Computed values

- C4H3FN2O2 in P21/c, no. 14: r2SCAN+rVV10 electron effective mass m* 4.40 m_e
- SrZnOS (strontium zinc oxysulfide) in Pnma, no. 62: r2SCAN electron effective mass m* 0.30 m_e
- Rb2Ce2PaSe6 in C2/m: r2SCAN+rVV10 electron effective mass m* 30.00 m_e
- C10H8O3 in P-1, no. 2: r2SCAN+rVV10 electron effective mass m* 4.30 m_e
- C13H10BrN3O in P-1, no. 2: r2SCAN+rVV10 electron effective mass m* 19.00 m_e
- alpha-rhodium(III) oxide: r2SCAN electron effective mass m* 2.30 m_e
- GeSe2 (germanium diselenide) in Ibam, no. 72: r2SCAN+rVV10 electron effective mass m* 0.49 m_e
- Rb11O5Br in C2/m, no. 12: r2SCAN+rVV10 electron effective mass m* 0.45 m_e
- C14H12O3 in P-1, no. 2: r2SCAN+rVV10 electron effective mass m* 4.00 m_e
- LiCm2HO3 in Immm, no. 71: r2SCAN electron effective mass m* 0.61 m_e
- SnUK2Te4 in P2/m, no. 10: r2SCAN+rVV10 electron effective mass m* 7.60 m_e
- MnCr3(PO4)4 in Pm: r2SCAN+U electron effective mass m* 3.50 m_e